{"formula": "tetragonal AlGa2Ge", "sg": "P4/mmm, no. 123", "xc": "PBEsol+D3(BJ)", "average volume per atom [A^3/atom]": 16.8}
{"formula": "tetragonal MgO2Zn", "sg": "P-4m2, no. 115", "case": "-1% (001) biaxial strain", "xc": "DFT-PBEsol", "softest optical mode frequency at q = 0 (negative if unstable) [cm⁻¹]": 106.2, "average lattice thermal conductivity at 300 K [W/mK]": 32.06, "basal-plane (⊥ c) lattice thermal conductivity at T = 300 K [W/mK]": 36.85, "c-axis κ_lat at 300 K [W/mK]": 22.49, "directionally averaged lattice thermal conductivity at 300 K without isotope scattering [W/mK]": 34.32}
{"formula": "hexagonal CuIn", "sg": "P6_3/mmc, no. 194", "case": "under an applied pressure of 5 GPa", "xc": "DFT-HSE06", "electronic density of states near the Fermi level (within about 0.2 eV) [states/eV per atom]": 0.363, "mean Fermi speed [10⁵ m/s]": 12.49}
{"formula": "orthorhombic InMgS4Sc", "sg": "Imma, no. 74", "xc": "DFT-PBEsol", "K_0 [GPa]": 75}